## tantalum disilicide (TaSi2) (space group #180), freestanding 0.37-nm-thick (10-10)-oriented thin film, 5 atomic planes, both surfaces truncated at the Si plane 0.66 Å above the next Si plane, current in the [1-210] direction at 300 K
PBEsol + non-self-consistent spin-orbit coupling on rescaled r2SCAN geometries results
remark: not checked against measurements
width-normalised ballistic conductance for a chemical potential shift of -0.2 eV: 3.16 G₀/nm
width-normalised ballistic conductance for a chemical potential shift of -0.1 eV: 2.90 G₀/nm
width-normalised ballistic conductance for a chemical potential shift of +0.1 eV: 2.98 G₀/nm
width-normalised ballistic conductance for a chemical potential shift of +0.2 eV: 2.68 G₀/nm

## Zn_5 cluster adsorbed on Co(0001), putative global minimum, unreacted with the surface
r2SCAN+rVV10 results
remark: this method missed its lab check; a larger cell may hold a lower, longer shape; the program warned about an electronic state
−E_form per atom of the adsorbed cluster, relative to isolated adatoms (positive = stable): 0.12 eV
ΔE for detaching one adatom to infinite separation on the surface: 0.34 eV
E_form per atom (vs. bulk metal): -0.20 eV
E_b/n relative to isolated gas-phase atoms (positive = bound): 1.88 eV
energy to split into supported clusters of 3 and 2 atoms: 0.50 eV

## molybdenum mononitride (MoN) (space group #62), vacancy-mediated Au diffusion, on the Mo site, paired with a V_Mo, axes b < c < a
RPBE on r2SCAN geometries results
remark: not checked against measurements; the perfect host can distort, which makes this less sure; a structure wasn't relaxed in its final electronic state; activation energies built on it missed their lab check
diffusion barrier along [010]: 3.26 eV
upper bound on E_m for in-plane migration in (001): 3.41 eV
upper bound on the 3D migration barrier: 3.48 eV
highest saddle-point energy for solute jumps, relative to the most stable solute–vacancy pair: 3.26 eV

## amorphous 3:1:1 indium-gallium-zinc oxide, Ga atom (with a share of the trapped electrons; neighbours O at 1.84, 1.84 and 1.89 Å; nearest metal In at 2.74 Å; 1.67 Å from the defect) at an O vacancy with one H 3.6 Å away (charge -1; as H on metal; the missing O was bonded to 3 In; the metals nearest to the vacant site are Ga at 1.7 Å, In at 1.7 Å, In at 2.3 Å, In at 3.1 Å and In at 3.1 Å)
HSE06 on r2SCAN geometries results
remark: such values missed their lab check; a learned potential made the glass; it may ionize in a larger cell; metals trap two of the electrons, and in HSE06 such forms are almost never as stable as charge +1
nuclear quadrupole coupling constant C_Q of ⁷¹Ga: 10.5 MHz
electric field gradient asymmetry parameter: 0.55